According to RPBE against the same mixture, the tantalum tungsten silicide TaWSi₄ (P6₂22) (compare: mixture) has a RPBE energy relative to the mixture of competing phases of 36 meV per atom.
At the RPBE against the same mixture level, the Zr-Pt-Ga-Al compound ZrPt₅GaAl (I4mm) (compare: mixture) shows a RPBE energy relative to the mixture of competing phases of 39 meV per atom.